compound & symmetry & system & theory & remark & result \\
\hline
WAl$_{12}$ intermetallic & Im$\bar{3}$, cubic & - & r2SCAN+SOC & - & density of states within about 0.4 eV of the Fermi level 0.310 states/eV per atom \\
W$_{3}$Pt$_{11}$ intermetallic & Pm, monoclinic & neutral Vac$_{W}$ (site 2 of 2), periodic cell with 28 atoms & rMS-RPBEl & - & density of states within about 0.4 eV of the Fermi level 0.779 states/eV per atom \\
calcium rhodium platinum silicide Ca$_{2}$RhPt$_{3}$Si$_{4}$ & P$\bar{4}$m2, tetragonal & neutral Vac$_{Pt}$ (4-fold site), periodic cell with 40 atoms & r2SCAN+SOC & - & density of states within about 0.4 eV of the Fermi level 0.396 states/eV per atom \\
NbTi2Si2C5 & P3m1 & neutral Nb interstitial, 30-atom cell & PBEsol & doubtful: the cells may differ in a second way, such as a distortion that only some of them made, so their differences needn't come from the stated change & density of states within about 0.4 eV of the Fermi level 0.221 states/eV per atom \\
scandium aluminum germanide ScAlGe & P4/nmm, tetragonal & neutral Sc$_{i}$, periodic cell with 24 atoms & r2SCAN+SOC & - & density of states within about 0.4 eV of the Fermi level 0.498 states/eV per atom \\
magnesium manganese hafnium selenide MgMnHfSe$_{4}$ & Imma, orthorhombic & - & BEEF-vdW & doubtful: the average over energy may be far from the value at the Fermi level itself, and can even change the other way & density of states within about 0.4 eV of the Fermi level 0.160 states/eV per atom \\
barium niobium oxide Ba$_{2}$Nb$_{5}$O$_{9}$ & P4/mmm, tetragonal & W$_{Nb}$ (5-fold site), 1 in every 10 substituted & OFR2 & doubtful & density of states within about 0.4 eV of the Fermi level 0.216 states/eV per atom \\
niobium aluminum carbide Nb$_{4}$AlC$_{3}$ & P6$_{3}$/mmc, hexagonal & O$_{C}$ (site 1 of 2), 16.7% O-doped & r2SCAN & - & density of states within about 0.4 eV of the Fermi level 0.377 states/eV per atom \\
W$_{2}$Nb$_{2}$Se$_{5}$Te$_{3}$ & P1, triclinic & Bi$_{Te}$ (site 3 of 3), 1 in every 6 substituted & rev-vdW-DF2 & - & density of states within about 0.4 eV of the Fermi level 0.504 states/eV per atom \\
Sr$_{3}$Mg$_{9}$Zn$_{2}$ intermetallic & Immm, orthorhombic & neutral Mg$_{Zn}$, periodic cell with 42 atoms & vdW-DF3-opt1 & - & density of states within about 0.4 eV of the Fermi level 0.612 states/eV per atom \\
Ni$_{2}$CuAl$_{4}$ intermetallic & R3m, rhombohedral & - & r2SCAN & - & density of states within about 0.4 eV of the Fermi level 0.454 states/eV per atom \\
NbWIr$_{3}$Co$_{3}$ intermetallic & Amm2, orthorhombic & - & SOGGA & - & density of states within about 0.4 eV of the Fermi level 0.751 states/eV per atom; spin polarisation near the Fermi level -3.15 %; largest spin moment on one atom 0.441 μB \\